First-principles data

Calculations on tetragonal YBi$_2$O$_4$Br (P4/mmm) with HSE06 yield a calculated minimum direct band gap of 2.879 eV.
With vdW-DF-cx, we obtain for SrZn2F6 (C2/m) (+2.4% biaxial strain in the (001) plane) an average volume per atom of 15.0 Å³ per atom.